Relaxed structures from a DFT study of interstitial Si near the interface of Si4O5N2 on Si(001)

They can include metastable forms and reference structures, such as a clean host or a free molecule. Learned potentials proposed many of the starting structures, and made any amorphous part.

A periodic cell (H6N22O54Si155, charge -2), relaxed in r2SCAN:
237
Lattice="11.5491 0 0 0 11.5491 0 -0.5436 -0.5228 28.8671" pbc="T T T"
O 10.89 7.345 0.152
O 0.389 11.341 0.3
O 3.289 11.313 0.316
Si 9.283 3.84 0.552
O 5.139 6.035 0.579
Si 4.564 7.548 0.631
Si 4.933 11.262 0.629
Si 10.299 11.357 0.579
Si 2.217 3.604 0.746
Si 5.192 3.302 0.841
Si 9.453 7.464 1.014
Si 2.277 7.593 1.036
Si 1.839 11.356 1.128
O 5.613 8.103 1.745
Si 9.572 1.782 1.794
Si 5.485 5.256 2.03
Si 9.566 9.559 2.033
Si 5.496 1.462 2.119
Si 1.815 5.55 2.08
Si 1.852 1.826 2.247
Si 9.392 5.511 2.21
Si 5.56 9.67 2.268
Si 1.827 9.43 2.392
Si 7.601 1.714 3.238
Si 11.362 1.842 3.404
Si 7.409 5.604 3.402
Si 11.406 5.553 3.435
Si 7.622 9.642 3.411
Si 3.686 5.569 3.523
Si 3.719 1.712 3.626
Si 11.365 9.432 3.553
Si 3.72 9.552 3.725
Si 7.519 3.639 4.709
Si 7.527 7.595 4.71
Si 7.615 -0.063 4.814
Si 11.395 3.684 4.849
Si 11.38 7.476 4.838
Si 11.394 11.438 4.793
Si 3.731 3.673 4.905
Si 3.735 7.512 4.883
Si 3.685 11.432 5.042
Si 9.434 3.678 6.148
Si 9.431 7.512 6.147
Si 1.773 3.66 6.213
Si 5.682 3.653 6.194
Si 1.772 7.512 6.187
Si 5.679 7.542 6.186
Si 1.712 11.413 6.246
Si 5.697 11.418 6.213
Si 9.507 11.424 6.192
Si 5.693 5.597 7.527
Si 9.452 5.598 7.529
Si 1.765 9.453 7.525
Si 5.673 9.474 7.534
Si 9.482 9.46 7.503
Si 1.772 1.764 7.595
Si 5.676 1.758 7.579
Si 9.494 1.777 7.56
Si 1.783 5.597 7.555
Si 3.734 1.74 8.899
Si 7.583 1.738 8.936
Si -0.138 1.754 8.938
Si -0.154 5.595 8.898
Si 3.744 5.59 8.873
Si 7.569 5.597 8.935
Si -0.141 9.456 8.88
Si 3.716 9.469 8.85
Si 7.582 9.469 8.903
Si 3.735 -0.185 10.247
Si 3.742 3.659 10.245
Si -0.122 7.55 10.234
Si 3.756 7.542 10.195
Si 7.579 -0.182 10.31
Si -0.121 3.667 10.277
Si 7.573 3.656 10.273
Si 7.58 7.55 10.254
Si -0.118 11.358 10.284
Si 1.843 7.508 11.549
Si 1.839 -0.196 11.631
Si 5.621 -0.192 11.649
Si 1.828 3.628 11.611
Si 9.498 3.616 11.607
Si 5.647 3.661 11.623
Si 5.643 7.597 11.596
Si 9.513 7.58 11.582
Si 9.521 -0.205 11.659
Si 9.568 5.601 12.809
Si 1.877 5.584 12.898
Si 5.672 5.646 12.881
Si 1.905 9.395 12.949
Si 1.81 1.716 13.024
Si 5.616 1.739 13.002
Si 9.511 1.714 13.023
Si 9.442 9.442 13.048
Si 5.677 9.469 13.067
Si 7.663 5.724 14.102
Si -0.081 5.458 14.165
Si -0.048 9.316 14.205
Si 7.544 1.708 14.331
Si 3.782 5.632 14.286
Si -0.117 1.645 14.406
Si 3.724 1.773 14.428
Si 3.75 9.402 14.465
Si 7.54 9.707 14.506
Si 7.582 3.793 15.36
Si -0.008 7.368 15.48
Si 7.601 7.603 15.527
Si -0.127 11.123 15.633
Si -0.009 3.639 15.707
Si 3.756 3.773 15.736
Si 3.643 -0.175 15.776
Si 3.807 7.434 15.845
Si 7.494 0.23 16.212
Si 9.463 4 16.736
Si 5.807 4.381 16.726
Si 9.58 7.241 16.719
Si 5.878 6.747 16.872
Si 1.769 6.863 16.93
Si 1.667 0.133 17.018
H 1.623 1.629 16.972
Si 1.862 4.367 17.049
Si 9.601 -0.28 17.09
Si 5.384 -0.167 17.327
O 7.627 1.674 17.328
N 9.453 5.599 17.336
O 10.305 1.104 17.627
O 6.191 3.788 18.246
O 1.398 7.804 18.248
O 5.151 10.013 18.262
Si 10.168 2.547 18.372
N 9.795 7.769 18.403
N 5.31 1.222 18.467
Si 6.684 2.259 18.468
O 6.287 6.925 18.463
O 9.422 10.364 18.451
O 2.09 3.699 18.56
Si 9.734 6.133 18.905
Si 1.744 -0.047 19.392
Si 9.305 9.052 19.386
O 11.121 5.507 19.468
Si 1.702 8.382 19.721
O 3.312 8.628 19.746
Si 4.304 9.902 19.66
N 3.415 -0.169 19.795
Si 7.119 7.075 19.834
Si 4.398 1.246 19.892
O 7.398 2.162 19.934
N 7.719 8.697 19.96
N 1.039 9.994 20.027
N 1.077 1.529 20.062
Si 1.959 3.082 20.054
N 8.503 5.983 20.077
Si 10.921 1.659 20.366
N 3.479 2.553 20.668
O 1.248 7.151 20.748
O 7.53 -0.329 20.835
O 10.522 0.137 20.766
Si 0.402 5.725 20.84
O 10.195 9.172 20.795
H 6.137 6.826 20.894
O 5.351 9.705 20.875
O 1.321 4.346 20.967
Si 6.959 9.734 21.071
Si -0.238 10.315 21.129
Si 7.031 1.174 21.183
N 5.354 1.159 21.386
O 10.469 2.563 21.643
Si 8.967 5.674 21.696
N 10.693 5.86 22.043
H 2.947 0.557 22.204
Si 3.9 1.663 22.16
O 8.501 4.205 22.207
O 7.943 1.69 22.411
O 8.063 6.721 22.541
Si 9.142 2.766 22.552
O 7.284 9.269 22.603
O 0.417 10.515 22.622
Si 7.183 7.822 23.313
O 5.594 7.433 23.358
O 3.945 2.127 23.725
Si 10.906 6.184 23.72
H 1.165 4.709 23.761
O 9.644 2.647 24.064
O 10.76 7.775 24.058
Si 0.87 11.005 24.126
H 7.024 4.42 24.341
N 0.811 5.482 24.311
O 3.178 8.137 24.298
O 2.356 0.085 24.401
O -0.16 0.646 24.516
O 9.597 5.573 24.473
Si 4.651 7.542 24.67
N 7.778 7.771 24.921
Si 3.504 1.104 24.957
N 0.806 9.566 25.069
Si 10.371 1.724 25.154
N 7.06 4.987 25.176
Si 8.335 6.119 25.331
Si 10.852 8.798 25.322
O 4.812 0.27 25.436
O 4.549 6.064 25.374
O 9.724 9.948 25.439
Si 2.135 8.578 25.486
N 5.314 8.654 25.8
O 9.24 0.934 25.99
Si 1.312 5.603 25.963
Si 6.992 8.853 26.03
N 7.22 10.579 26.029
O -0.397 2.767 26.085
O 2.976 2.01 26.186
Si 5.685 5.184 26.174
O 1.745 7.15 26.16
O 2.445 4.538 26.428
Si 8.85 10.967 26.371
Si 5.867 -0.063 26.649
O 2.9 9.449 26.601
O 10.845 7.961 26.7
N 5.058 3.714 26.801
N 8.831 6.204 26.949
N -0.023 5.313 27.014
Si 3.366 3.347 27.055
Si 4.38 9.132 27.152
O 6.424 1.324 27.274
Si -0.379 3.677 27.412
O 6.257 6.069 27.419
Si 10.423 6.563 27.42
O 7.381 8.407 27.549
Si 6.042 2.777 27.927
N 5.053 10.547 27.873
O 9.134 10.765 27.947
Si 7.588 6.832 27.964
O 4.269 7.893 28.165
O 0.696 2.932 28.33
O 9.834 3.637 28.273
O 7.41 3.45 28.462
H 1.212 7.289 28.542
N 3.179 3.029 28.761

A periodic cell (H6N22O54Si155, charge +2), relaxed in r2SCAN:
237
Lattice="11.5491 0 0 0 11.5491 0 -0.5436 -0.5228 28.8671" pbc="T T T"
O 10.893 7.314 0.197
O 0.362 11.339 0.292
O 3.27 11.307 0.307
Si 10.27 11.404 0.514
Si 2.176 3.545 0.649
Si 9.273 3.841 0.588
O 5.115 6.017 0.573
Si 4.54 7.53 0.63
Si 4.912 11.245 0.61
Si 5.189 3.277 0.832
Si 9.44 7.449 1.025
Si 2.245 7.576 1.014
Si 1.815 11.337 1.108
Si 9.538 1.78 1.814
O 5.555 8.074 1.784
Si 5.447 5.239 2.022
Si 1.762 5.512 2.01
Si 9.523 9.578 1.975
Si 5.466 1.442 2.126
Si 1.812 1.812 2.221
Si 9.341 5.512 2.241
Si 5.514 9.655 2.262
Si 1.79 9.412 2.37
Si 7.561 1.708 3.257
Si 11.333 1.848 3.405
Si 11.378 5.548 3.418
Si 7.354 5.604 3.417
Si 7.585 9.648 3.387
Si 3.621 5.548 3.486
Si 11.317 9.445 3.512
Si 3.675 1.71 3.615
Si 3.67 9.551 3.717
Si 7.473 3.64 4.719
Si 7.473 7.606 4.697
Si 7.562 -0.074 4.815
Si 11.361 3.693 4.848
Si 3.675 7.498 4.85
Si 11.335 7.486 4.801
Si 11.348 11.439 4.774
Si 3.681 3.674 4.894
Si 3.628 11.431 5.033
Si 9.395 3.692 6.143
Si 9.387 7.522 6.121
Si 1.732 3.673 6.217
Si 5.624 3.657 6.197
Si 1.718 7.523 6.166
Si 5.612 7.541 6.164
Si 1.656 11.424 6.237
Si 5.639 11.412 6.212
Si 9.463 11.433 6.179
Si 9.444 1.787 7.55
Si 5.632 5.612 7.528
Si 9.403 5.618 7.522
Si 1.697 9.463 7.514
Si 5.593 9.459 7.531
Si 9.434 9.467 7.49
Si 1.718 1.772 7.592
Si 5.613 1.756 7.577
Si 1.733 5.619 7.553
Si 3.671 1.748 8.904
Si 7.529 1.751 8.919
Si 11.358 1.773 8.933
Si 3.685 5.625 8.888
Si 7.516 5.616 8.925
Si 11.344 5.622 8.899
Si 3.631 9.485 8.855
Si 7.52 9.461 8.873
Si 11.35 9.47 8.882
Si 3.68 3.678 10.237
Si 3.656 7.581 10.231
Si -0.182 -0.171 10.278
Si 3.652 -0.174 10.262
Si 7.496 -0.187 10.263
Si -0.177 3.689 10.268
Si 7.513 3.673 10.256
Si -0.172 7.571 10.25
Si 7.536 7.563 10.258
Si 5.561 -0.145 11.635
Si 9.437 3.632 11.586
Si 1.77 3.657 11.611
Si 5.588 3.705 11.609
Si 1.748 7.53 11.635
Si 9.473 7.561 11.612
Si 5.585 7.674 11.574
Si 9.424 11.329 11.606
Si 1.755 -0.179 11.659
Si 5.578 5.723 12.82
Si 9.358 1.694 12.94
Si 9.525 5.575 12.856
Si 1.725 1.754 13.031
Si 5.527 1.782 12.992
Si 1.783 5.563 12.97
Si 1.82 9.445 13.035
Si 9.456 9.457 13.041
Si 5.644 9.541 13.072
Si 7.555 5.822 14.031
Si 11.268 1.554 14.28
Si 7.446 1.783 14.342
Si -0.167 5.362 14.292
Si 3.746 5.724 14.284
Si -0.124 9.316 14.345
Si 3.641 1.833 14.439
Si 3.736 9.49 14.466
Si 7.576 9.636 14.49
Si 7.297 3.92 15.267
Si -0.044 7.295 15.558
Si 7.625 7.578 15.602
Si 10.927 3.37 15.674
Si 3.748 3.859 15.705
Si -0.234 11.22 15.726
Si 3.746 -0.095 15.808
Si 3.856 7.548 15.83
Si 7.575 0.044 15.975
Si 8.937 3.908 16.79
Si 5.677 4.503 16.81
Si 9.58 7.103 16.823
Si 1.856 6.936 16.891
Si 1.7 0.036 16.96
Si 5.873 6.847 16.952
H 1.657 1.641 17.061
Si 5.585 -0.045 17.316
Si 9.603 -0.027 17.328
Si 2.37 4.663 17.4
Si 0.772 3.099 17.477
N 9.394 5.435 17.469
O 8.253 2.77 17.824
O 5.456 10.089 18.207
O 1.503 7.687 18.303
O 9.284 10.233 18.251
O 10.245 1.059 18.435
N 5.573 1.34 18.437
O 6.009 3.963 18.362
O 6.375 7.027 18.507
N 9.879 7.687 18.475
Si 6.836 2.596 18.638
O 2.849 4.447 18.995
Si 9.79 6.047 19.009
N 0.696 2.714 19.176
Si 1.883 11.077 19.292
Si 9.382 9.062 19.356
O 3.627 8.469 19.528
Si 4.542 9.819 19.544
N 3.557 -0.267 19.571
O -0.336 5.488 19.566
Si 11.064 1.6 19.719
Si 4.442 1.236 19.78
Si 2.041 8.113 19.752
Si 7.205 7.081 19.904
O 7.356 2.29 20.128
Si 2.086 3.455 20.055
N 8.539 5.945 20.138
N 7.882 8.679 20.06
N 1.407 9.647 20.129
O 0.507 0.282 20.234
N 3.238 2.302 20.589
O 10.319 9.672 20.618
O 1.51 7.004 20.821
O 5.478 9.678 20.841
O 7.568 -0.3 20.883
H 6.187 6.866 20.93
O 10.174 1.991 20.994
Si 0.47 5.732 20.968
Si 7.078 9.725 21.137
Si 0.173 10.307 21.087
O 1.399 4.391 21.217
N 5.289 1.141 21.311
Si 6.983 1.173 21.264
Si 9.036 5.614 21.748
O 8.804 4.046 22.045
H 2.954 0.269 22.127
Si 3.788 1.47 22.096
N 10.739 5.937 22.091
Si 9.261 2.527 22.277
O 7.899 1.665 22.503
O 8.04 6.571 22.59
O 7.366 9.2 22.642
O 0.461 10.645 22.621
Si 7.21 7.74 23.348
O 5.614 7.405 23.353
O 3.856 2.009 23.619
O 10.149 2.37 23.591
H 1.248 4.744 23.766
Si 10.922 6.146 23.798
O 10.709 7.721 24.136
Si 0.961 10.946 24.208
N 0.835 5.461 24.349
O 3.202 8.067 24.297
O 2.473 -0.057 24.4
H 7.091 4.269 24.434
O 9.603 5.467 24.473
Si 4.679 7.491 24.68
O 0.025 0.571 24.765
Si 3.543 1.046 24.945
N 7.798 7.7 24.945
Si 10.432 1.677 25.025
N 0.836 9.466 25.029
N 7.091 4.916 25.208
O 4.888 0.286 25.412
O 4.585 6.01 25.369
Si 8.362 6.047 25.359
Si 10.863 8.765 25.372
O 9.759 9.933 25.442
Si 2.171 8.508 25.493
O 9.146 0.929 25.649
N 5.338 8.608 25.807
O 10.906 2.846 26.007
Si 1.34 5.568 26.002
Si 7.018 8.812 26.042
N 7.231 10.537 26.015
O 2.993 1.977 26.136
Si 5.707 5.134 26.187
O 1.788 7.107 26.209
Si 8.848 11.008 26.269
O 2.472 4.498 26.429
O 2.921 9.42 26.583
Si 5.899 -0.089 26.652
N 5.076 3.662 26.805
O 10.874 7.958 26.767
Si 3.383 3.297 27.039
N -0.007 5.29 27.038
N 8.866 6.166 26.971
Si 4.397 9.105 27.146
O 6.464 1.283 27.301
Si -0.417 3.653 27.386
O 6.273 6.04 27.422
Si 10.449 6.544 27.463
O 7.418 8.381 27.561
Si 6.069 2.741 27.932
N 5.054 10.531 27.863
O 9.171 10.987 27.856
Si 7.603 6.799 27.967
O 0.725 2.837 28.172
O 4.281 7.884 28.18
O 7.44 3.427 28.448
O 9.909 3.644 28.405
H 1.188 7.304 28.525
N 3.178 2.973 28.743

A periodic cell (H6N22O54Si155), relaxed in r2SCAN:
237
Lattice="11.5491 0 0 0 11.5491 0 -0.5436 -0.5228 28.8671" pbc="T T T"
O 10.894 7.301 0.19
O 0.37 11.342 0.293
O 3.281 11.316 0.318
Si 10.277 11.415 0.506
Si 2.171 3.549 0.63
Si 9.281 3.843 0.571
O 5.122 6.024 0.578
Si 4.546 7.536 0.64
Si 4.924 11.253 0.619
Si 5.18 3.281 0.822
Si 9.445 7.451 1.022
Si 2.249 7.583 1.012
Si 1.822 11.343 1.112
Si 9.541 1.787 1.81
O 5.546 8.073 1.812
Si 5.449 5.237 2.024
Si 1.767 5.515 2.002
Si 9.531 9.582 1.969
Si 5.469 1.454 2.127
Si 1.814 1.822 2.214
Si 9.354 5.511 2.231
Si 5.518 9.66 2.274
Si 1.797 9.418 2.373
Si 7.565 1.713 3.258
Si 11.337 1.854 3.402
Si 7.364 5.599 3.411
Si 11.386 5.552 3.417
Si 7.594 9.649 3.389
Si 3.623 5.551 3.486
Si 11.322 9.452 3.512
Si 3.675 1.717 3.613
Si 3.673 9.558 3.726
Si 7.478 3.642 4.724
Si 7.479 7.603 4.697
Si 7.566 -0.07 4.816
Si 11.367 3.697 4.847
Si 11.34 7.491 4.802
Si 11.351 11.446 4.775
Si 3.681 3.678 4.896
Si 3.677 7.501 4.854
Si 3.627 11.441 5.037
Si 9.403 3.694 6.145
Si 9.393 7.523 6.124
Si 9.467 -0.109 6.182
Si 1.734 3.675 6.222
Si 5.624 3.66 6.198
Si 1.721 7.526 6.173
Si 5.617 7.54 6.166
Si 1.657 11.431 6.244
Si 5.64 11.419 6.215
Si 5.633 5.611 7.532
Si 9.411 5.618 7.524
Si 1.698 9.468 7.52
Si 5.594 9.462 7.531
Si 9.437 9.473 7.492
Si 1.719 1.777 7.602
Si 5.613 1.763 7.584
Si 9.449 1.792 7.557
Si 1.735 5.619 7.561
Si 3.671 1.752 8.917
Si 7.531 1.76 8.924
Si 11.361 1.777 8.946
Si 3.687 5.624 8.898
Si 7.522 5.607 8.922
Si 11.348 5.621 8.91
Si 3.633 9.489 8.861
Si 7.521 9.467 8.873
Si 11.35 9.475 8.889
Si 3.652 7.583 10.237
Si 7.537 7.557 10.24
Si -0.18 -0.168 10.291
Si 3.649 -0.172 10.275
Si 7.497 -0.177 10.264
Si -0.172 3.691 10.287
Si 3.68 3.68 10.256
Si 7.522 3.675 10.272
Si -0.171 7.573 10.255
Si 5.566 -0.138 11.641
Si 9.444 3.623 11.613
Si 1.771 3.662 11.638
Si 5.595 3.703 11.624
Si 1.745 7.541 11.649
Si 9.461 7.549 11.6
Si 5.595 7.669 11.558
Si 9.419 11.335 11.611
Si 1.755 -0.175 11.681
Si 5.57 5.731 12.822
Si 9.53 5.58 12.867
Si 9.386 1.681 12.975
Si 5.528 1.782 13.016
Si 1.774 5.579 12.989
Si 9.441 9.443 13.015
Si 1.726 1.758 13.058
Si 1.814 9.449 13.06
Si 5.654 9.529 13.051
Si 7.549 5.812 14.03
Si -0.262 1.571 14.339
Si -0.177 5.376 14.323
Si 3.744 5.755 14.295
Si -0.169 9.336 14.338
Si 7.457 1.766 14.358
Si 3.642 1.859 14.465
Si 3.769 9.516 14.459
Si 7.578 9.627 14.481
Si 7.278 3.914 15.268
Si -0.044 7.327 15.569
Si 7.618 7.569 15.599
Si 10.952 3.402 15.716
Si 3.699 3.901 15.707
Si 3.746 -0.074 15.807
Si 3.832 7.584 15.845
Si -0.172 11.201 15.755
Si 7.612 0.015 15.993
Si 8.933 3.895 16.772
Si 5.641 4.507 16.787
Si 9.575 7.089 16.823
H 1.645 1.781 16.922
Si 5.855 6.85 16.944
Si 1.842 6.949 16.932
Si 1.816 10.753 16.86
Si 5.597 -0.09 17.303
Si 9.661 -0.042 17.364
Si 0.852 2.923 17.448
Si 2.279 4.658 17.395
N 9.377 5.422 17.464
O 8.217 2.774 17.803
O 5.501 10.02 18.175
O 5.964 3.952 18.334
O 9.377 10.231 18.32
O 10.183 1.122 18.42
N 5.589 1.308 18.418
O 1.475 7.599 18.383
O 6.374 7.019 18.5
N 9.866 7.658 18.47
Si 6.806 2.594 18.614
O 2.805 4.432 18.98
Si 9.787 6.021 19.003
Si 2.013 10.953 19.059
N 0.686 2.649 19.194
Si 9.429 9.024 19.392
N 3.641 -0.324 19.531
Si 4.576 9.768 19.521
O -0.34 5.482 19.569
O 3.607 8.452 19.572
Si 4.442 1.195 19.754
Si 10.971 1.628 19.762
Si 1.996 8.158 19.792
Si 7.207 7.078 19.894
Si 2.049 3.412 20.027
O 7.293 2.331 20.126
N 8.534 5.928 20.143
N 7.896 8.667 20.058
N 1.387 9.723 20.123
O 0.024 0.332 20.541
N 3.256 2.291 20.567
O 10.351 9.482 20.695
O 7.579 -0.284 20.847
O 5.512 9.627 20.824
O 10.016 2.338 20.874
H 6.195 6.853 20.924
O 1.464 7.045 20.881
Si 0.473 5.727 20.96
Si 7.104 9.736 21.111
Si 0.13 10.349 21.087
Si 6.963 1.18 21.24
O 1.409 4.39 21.206
N 5.278 1.091 21.305
Si 9.013 5.636 21.761
H 2.92 0.261 22.115
Si 3.772 1.45 22.057
N 10.728 5.897 22.095
O 8.64 4.134 22.216
Si 9.185 2.618 22.251
O 7.87 1.68 22.484
O 8.074 6.659 22.595
O 7.38 9.264 22.647
O 0.506 10.499 22.66
Si 7.229 7.806 23.346
O 5.631 7.455 23.368
O 10.129 2.373 23.532
O 3.852 1.988 23.594
H 1.321 4.84 23.722
Si 10.927 6.157 23.782
O 10.729 7.737 24.123
Si 0.971 10.916 24.183
N 0.838 5.471 24.348
O 3.205 8.091 24.329
O 2.482 -0.082 24.421
H 7.078 4.349 24.378
O 9.624 5.502 24.508
O 0.033 0.569 24.703
Si 4.689 7.522 24.685
Si 3.546 1.041 24.919
Si 10.442 1.678 24.953
N 7.81 7.737 24.954
N 0.842 9.479 25.097
N 7.093 4.944 25.195
O 4.895 0.295 25.418
O 4.589 6.034 25.366
Si 8.363 6.078 25.354
Si 10.871 8.766 25.37
Si 2.172 8.516 25.529
O 9.761 9.931 25.451
O 9.165 0.937 25.62
N 5.35 8.628 25.824
O 10.928 2.836 25.959
Si 1.338 5.572 25.993
N 7.242 10.556 26.028
O 3.008 1.982 26.117
Si 7.03 8.834 26.053
Si 5.711 5.153 26.175
O 1.799 7.102 26.235
Si 8.865 11.027 26.256
O 2.472 4.502 26.424
O 2.929 9.412 26.63
Si 5.905 -0.072 26.652
N 5.08 3.679 26.798
O 10.863 7.944 26.76
Si 3.387 3.3 27.018
N -0.014 5.279 27.025
N 8.852 6.168 26.976
Si 4.415 9.116 27.165
O 6.471 1.303 27.302
Si -0.421 3.635 27.343
O 6.269 6.049 27.423
Si 10.441 6.532 27.453
O 7.42 8.393 27.575
O 9.187 11.018 27.848
Si 6.065 2.758 27.927
N 5.069 10.548 27.875
Si 7.599 6.808 27.97
O 0.716 2.833 28.158
O 4.321 7.899 28.207
O 9.89 3.606 28.348
O 7.424 3.45 28.466
H 1.189 7.316 28.525
N 3.174 2.977 28.727

A periodic cell (H6N22O54Si155), relaxed in r2SCAN:
237
Lattice="11.5491 0 0 0 11.5491 0 -0.5436 -0.5228 28.8671" pbc="T T T"
O 10.88 7.298 0.165
O 0.372 11.348 0.338
O 3.284 11.319 0.336
Si 9.284 3.822 0.518
O 5.129 6.03 0.586
Si 4.562 7.546 0.638
Si 4.93 11.257 0.624
Si 10.285 11.32 0.625
Si 5.171 3.289 0.834
Si 2.207 3.603 0.773
Si 9.438 7.448 1.005
Si 2.272 7.6 1.034
Si 1.834 11.361 1.143
Si 9.568 1.779 1.792
O 5.586 8.088 1.786
Si 5.476 5.248 2.028
Si 5.488 1.46 2.128
Si 1.819 5.564 2.092
Si 9.568 9.529 2.063
Si 9.396 5.495 2.194
Si 1.855 1.826 2.276
Si 5.55 9.667 2.269
Si 1.823 9.431 2.399
Si 7.597 1.728 3.24
Si 11.352 1.858 3.409
Si 7.41 5.601 3.39
Si 11.402 5.565 3.435
Si 7.612 9.646 3.414
Si 3.687 5.585 3.532
Si 3.722 1.722 3.647
Si 11.367 9.431 3.568
Si 3.713 9.569 3.733
Si 7.513 3.653 4.711
Si 7.517 7.599 4.697
Si 7.605 -0.048 4.802
Si 11.378 7.482 4.845
Si 11.376 11.452 4.784
Si 3.725 3.693 4.913
Si 11.386 3.702 4.852
Si 3.732 7.53 4.886
Si 3.674 11.445 5.053
Si 9.425 3.71 6.149
Si 9.419 7.539 6.139
Si 1.69 -0.106 6.236
Si 5.697 -0.103 6.203
Si 9.492 -0.094 6.184
Si 1.763 3.689 6.215
Si 5.676 3.683 6.198
Si 1.768 7.535 6.193
Si 5.675 7.566 6.182
Si 5.682 5.632 7.532
Si 9.434 5.634 7.53
Si 1.74 9.49 7.519
Si 5.671 9.508 7.521
Si 9.465 9.494 7.497
Si 1.75 1.79 7.587
Si 5.668 1.783 7.571
Si 9.476 1.807 7.557
Si 1.773 5.625 7.563
Si 3.706 9.54 8.82
Si -0.156 1.796 8.932
Si 3.717 1.772 8.872
Si 7.567 1.78 8.935
Si 3.733 5.637 8.877
Si 7.555 5.643 8.94
Si 11.377 5.643 8.9
Si -0.165 9.505 8.876
Si 7.568 9.514 8.9
Si 3.715 -0.129 10.243
Si 3.727 3.682 10.212
Si -0.145 7.606 10.231
Si 3.726 7.629 10.159
Si -0.14 -0.141 10.282
Si 7.559 -0.137 10.309
Si -0.145 3.712 10.266
Si 7.55 3.701 10.27
Si 7.56 7.603 10.257
Si 1.829 7.632 11.53
Si 1.817 -0.127 11.628
Si 1.821 3.688 11.575
Si 5.614 3.687 11.606
Si 9.474 3.671 11.598
Si 9.493 7.633 11.593
Si 5.601 7.665 11.566
Si 5.602 -0.122 11.652
Si 9.496 -0.136 11.658
Si 9.531 5.649 12.81
Si 1.9 5.678 12.8
Si 5.567 5.697 12.806
Si 1.79 1.794 13.005
Si 5.611 1.791 13.035
Si 9.47 1.782 13.026
Si 1.863 9.498 12.989
Si 5.603 9.528 13.049
Si 9.474 9.514 13.045
Si 7.536 5.724 13.995
Si -0.026 5.615 14.052
Si 3.732 5.705 14.278
Si -0.072 9.491 14.303
Si 7.542 1.744 14.407
Si -0.142 1.787 14.373
Si 3.688 1.829 14.42
Si 7.521 9.6 14.424
Si 3.718 9.473 14.498
Si 7.53 3.868 15.379
Si 0.007 7.465 15.45
Si 7.557 7.533 15.487
Si -0.008 3.823 15.575
Si -0.164 -0.182 15.704
Si 3.692 3.828 15.711
Si 3.651 -0.091 15.802
Si 3.779 7.493 15.866
Si 7.496 -0.105 15.975
Si 9.5 4.62 16.367
Si 9.568 7.023 16.533
Si 5.714 4.432 16.747
Si 5.843 6.781 16.898
Si 1.734 6.886 16.94
Si 1.679 0.196 17.072
H 1.675 1.692 17.094
Si 1.814 4.386 17.071
Si 9.574 -0.131 17.174
Si 5.445 -0.098 17.322
O 7.823 2.131 17.809
N 9.457 4.181 18.056
Si 9.405 2.41 18.159
O 5.213 10.039 18.179
O 9.628 10.095 18.23
O 5.92 3.908 18.321
N 9.61 7.272 18.267
O 1.333 7.763 18.279
N 5.383 1.234 18.512
O 6.322 6.87 18.469
O 1.938 3.649 18.56
Si 6.546 2.48 18.72
Si 9.676 5.647 18.965
Si 9.407 8.769 19.198
Si 1.751 -0.12 19.429
O -0.355 5.486 19.51
O 3.39 8.546 19.609
Si 4.365 9.839 19.576
N 3.443 -0.247 19.735
O 9.858 2.144 19.681
Si 1.782 8.297 19.736
Si 7.183 7.021 19.838
N 7.821 8.649 19.847
Si 4.399 1.161 19.922
N 1.01 1.448 20.093
Si 1.906 3.014 20.068
N 1.145 9.902 20.072
O 7.069 2.393 20.243
N 8.477 5.852 20.167
Si 10.927 1.413 20.64
N 3.448 2.466 20.634
O 10.364 8.871 20.574
O 7.491 -0.293 20.746
O 10.516 -0.139 20.753
O 1.365 7.07 20.779
O 5.44 9.613 20.754
Si 0.441 5.684 20.89
H 6.185 6.887 20.901
O 1.319 4.263 21.017
Si 7.052 9.703 20.959
Si -0.196 10.075 21.116
Si 6.93 1.146 21.302
N 5.25 0.991 21.475
Si 8.983 5.559 21.772
O 10.592 2.167 22.035
N 10.716 5.826 22.074
H 2.757 0.545 22.179
Si 3.791 1.581 22.168
O 8.659 4.04 22.237
O 7.921 1.56 22.506
O 7.381 9.184 22.478
O 8.026 6.576 22.602
O 0.388 10.344 22.635
Si 9.166 2.588 22.715
O 5.586 7.472 23.337
Si 7.192 7.782 23.279
O 3.857 2.063 23.721
H 1.16 4.667 23.799
Si 10.916 6.15 23.75
O 10.743 7.739 24.084
Si 0.841 10.918 24.13
O 9.495 2.54 24.276
N 0.824 5.459 24.333
O 3.165 8.122 24.311
O 2.323 0.016 24.413
H 7.037 4.352 24.377
O -0.206 0.555 24.498
O 9.604 5.527 24.491
Si 4.649 7.54 24.66
N 7.77 7.753 24.898
Si 3.465 1.046 24.973
N 0.794 9.513 25.11
Si 10.398 1.635 25.25
N 7.054 4.961 25.182
Si 8.329 6.095 25.322
O 4.801 0.243 25.435
O 4.554 6.056 25.356
Si 10.844 8.747 25.36
Si 2.133 8.54 25.517
O 9.709 9.884 25.497
N 5.31 8.651 25.794
Si 1.313 5.572 25.985
Si 6.991 8.84 26.011
N 7.228 10.57 26.037
O -0.283 2.695 26.089
O 9.364 0.853 26.207
O 2.965 1.957 26.211
Si 5.674 5.167 26.167
O 1.765 7.109 26.198
O 2.435 4.495 26.438
Si 8.858 10.897 26.453
Si 5.868 -0.073 26.644
O 2.898 9.42 26.627
O 10.864 7.907 26.732
N 5.042 3.695 26.799
N 8.82 6.186 26.946
N -0.028 5.266 27.03
Si 3.356 3.31 27.055
Si 4.389 9.122 27.154
O 6.424 1.317 27.271
Si -0.38 3.626 27.404
O 6.241 6.046 27.42
Si 10.413 6.513 27.432
O 7.367 8.385 27.531
Si 6.025 2.764 27.922
Si 7.572 6.816 27.949
N 5.051 10.545 27.876
O 9.076 10.619 28.03
O 9.77 3.564 28.167
O 4.302 7.895 28.187
O 0.621 2.908 28.424
O 7.362 3.449 28.516
H 1.188 7.294 28.549
N 3.152 3.014 28.768
